Calculated properties

Crystal & Symmetry & Functional & Result \\
\hline
Pt2CuAl & Fm-3m & EAM (force field) & minimum optical phonon frequency ω_min at the Γ point (imaginary modes negative) 104.2 cm^-1 \\
BaBi2O6 & P-31m & PBEsol & minimum optical phonon frequency ω_min at the Γ point (imaginary modes negative) 84.61 cm^-1; average high-frequency dielectric constant 4.386; Tr(κL)/3 at 300 K 3.719 W m⁻¹ K⁻¹; κph(300 K) perpendicular to the c axis 4.354 W m⁻¹ K⁻¹; c-axis lattice thermal conductivity at 300 K 2.448 W m⁻¹ K⁻¹; average lattice thermal conductivity of the isotopically pure crystal at 300 K 3.724 W m⁻¹ K⁻¹ \\